Calculated properties

B3LYP-D4/C-PCM run on Zn(OH)(H₂O)₂–SH in aqueous solution, before reaction begins at the bond denoted by the dash finished: Zn–S distance to the leaving group = 2.273 Å